{"compound": "NH3* → NH2* + H* step on the (10-15) facet of Ru precovered with 1.2 DMBD per nm²", "system": "1.69 nm² cell, dmbd: 2,3-dimethylbutadiene", "method": "harmonic transition-state theory on r2SCAN+rVV10//rev-vdW-DF2", "remark": "the same calculation in rev-vdW-DF2 missed its lab check on clean surfaces' barriers; any barrier to entering the layer is left out", "log10 of the reactive uptake coefficient at 300 °C, excluding site blocking by the layer": 0.0}
{"compound": "reaction Rh(MeCp)(chd)* → Rh(cyclo[C(CH2)CHCHCHCH])(chd)* + H* on Rh(111) precovered with 10.2 H per nm²", "system": "1.57 nm² cell, chd: 1,3-cyclohexadiene", "method": "harmonic transition-state theory on rev-vdW-DF2", "remark": "this method missed its lab check on clean surfaces' barriers; any barrier to entering the layer is left out; may be too fast, as any rise to the separated fragments isn't counted", "log10 of the reactive uptake coefficient at 300 °C, excluding site blocking by the layer": 0.0}